## c-boron nitride, substitutional Co on the B site, neutral, 2 unpaired electrons
HSE06 results
remark: rough, as its electronic state depends on the k-points; the force constants are rough
on-site force constant of Co along the softest direction: 26.2 eV/Å²
on-site force constant of Co along the intermediate principal axis: 40.8 eV/Å²
on-site spring constant k_max of cobalt in the direction of greatest stiffness: 41.4 eV/Å²

## wurtzite aluminum nitride, substitutional Co on the Al site, charge +2
PBEsol results
remark: from a small supercell, whose images affect the defect strongly
on-site force constant of Co along the softest direction: 22.6 eV/Å²
on-site force constant of Co along the intermediate principal axis: 24.8 eV/Å²
on-site spring constant k_max of cobalt in the direction of greatest stiffness: 24.8 eV/Å²